## monoclinic HfO2, gold interstitial defect
HSE06 results
remark: a lower state may be missing; spin-orbit coupling matters here, and is left out; the carriers may be the host's own; less sure for a partly filled d or f shell; the host's gap may be too narrow; this method missed its lab check
(+3/+1) thermodynamic transition level above the valence band edge: 2.11 eV
(+3/+1) thermodynamic transition level below the conduction band edge: 3.58 eV
(+1/-1) thermodynamic transition level above the valence band edge: 3.86 eV
(+1/-1) thermodynamic transition level below the conduction band edge: 1.83 eV

## alpha-Al2O3, complex of a fluorine-on-oxygen substitution and a vacant oxygen site, lowest-energy configuration for each charge state
r²SCAN results
remark: its two charges lie on unlike sites or axes; not checked against measurements
(+1/0) thermodynamic transition level above the valence band edge: 5.90 eV
shift per unit pressure of the (+1/0) defect level measured from the valence band edge, ET − EV: 21 meV/GPa
pressure coefficient of EC − ε(+1/0): 29 meV/GPa

## bixbyite In2O3 (Ia-3), C on O's site next to interstitial H, in its lowest form at each charge
DD-r2SCAN results
remark: not checked against measurements
(+1/-1) thermodynamic transition level above the valence band edge: 2.89 eV
shift per unit pressure of the (+1/-1) defect level measured from the valence band edge, ET − EV: -2 meV/GPa
pressure coefficient of EC − ε(+1/-1): 37 meV/GPa

## molybdenite (MoS2) (P63/mmc, no. 194), iridium-on-molybdenum substitution
r2SCAN+rVV10 with HSE06 band edges results
remark: spin-orbit coupling matters here, and is left out; less sure for a partly filled d or f shell
(+1/0) thermodynamic transition level above the valence band edge: 0.60 eV
(+1/0) thermodynamic transition level below the conduction band edge: 0.88 eV
(0/-1) thermodynamic transition level above the valence band edge: 0.85 eV
(0/-1) thermodynamic transition level below the conduction band edge: 0.62 eV

## rhombohedral GeTe, aluminum-on-germanium substitution
r2SCAN+rVV10 with HSE06 band edges results
remark: spin-orbit coupling matters here, and is left out; a charge may not be stable; this method missed its lab check
(+1/0) thermodynamic transition level above the valence band edge: 0.21 eV
(+1/0) thermodynamic transition level below the conduction band edge: 0.51 eV
(0/-1) thermodynamic transition level above the valence band edge: 0.41 eV
(0/-1) thermodynamic transition level below the conduction band edge: 0.31 eV

## zinc-blende SiGe (F-43m), interstitial B, an ordered alloy, net spin 1 μB at charge 0 and 0 μB at charge -1, in a metastable form at charge 0
DD-r2SCAN results
remark: one charge is never the lowest (negative U)
(0/-1) thermodynamic transition level above the valence band edge: 0.48 eV
(0/-1) thermodynamic transition level below the conduction band edge: 0.62 eV

## monoclinic ZrO2 (P21/c), Al on Zr's site
DD-RSH-CAM results
remark: this method missed its lab check
(+1/-1) thermodynamic transition level above the valence band edge: 2.08 eV
(+1/-1) thermodynamic transition level below the conduction band edge: 4.21 eV

## palladium interstitial embedded in the layer of an unsupported 2H-WSe2 monolayer
rev-vdW-DF2 results
remark: the same atoms are lower as another defect; such values missed their lab check
(0/-1) thermodynamic transition level above the valence band edge: 1.43 eV
(0/-1) thermodynamic transition level below the conduction band edge: 0.17 eV
ε(0/-1) vs. vacuum: -3.89 eV
(-1/-2) thermodynamic transition level above the valence band edge: 1.41 eV
(-1/-2) thermodynamic transition level below the conduction band edge: 0.19 eV
ε(-1/-2) vs. vacuum: -3.91 eV

## Mo–Se divacancy in freestanding monolayer 2H-MoSe2
r2SCAN+rVV10 results
remark: such values missed their lab check
(-1/-2) thermodynamic transition level above the valence band edge: 1.75 eV
(-1/-2) thermodynamic transition level below the conduction band edge: -0.18 eV
ε(-1/-2) vs. vacuum: -3.83 eV

## MgAl2O4 spinel, boron-on-oxygen substitution
HSE06 results
remark: the host's gap may be too narrow
(-2/-3) thermodynamic transition level above the valence band edge: 6.77 eV
(-2/-3) thermodynamic transition level below the conduction band edge: 0.41 eV

## free-standing ML β-ZrNCl containing one Cl_Zr point defect
rev-vdW-DF2 results
remark: the same atoms are lower as another defect; such values missed their lab check
(+1/0) thermodynamic transition level above the valence band edge: 0.31 eV
(+1/0) thermodynamic transition level below the conduction band edge: 1.60 eV
ε(+1/0) vs. vacuum: -6.56 eV
(0/-1) thermodynamic transition level above the valence band edge: 0.55 eV
(0/-1) thermodynamic transition level below the conduction band edge: 1.36 eV
ε(0/-1) vs. vacuum: -6.33 eV

## rutile GeO2, sodium interstitial defect
r2SCAN with HSE06 band edges + a hydrogenic model with r2SCAN's band mass results
remark: a lower state may be missing; the host's gap may be too narrow
(+1/0) thermodynamic transition level above the valence band edge: 3.73 eV
(+1/0) thermodynamic transition level below the conduction band edge: 0.02 eV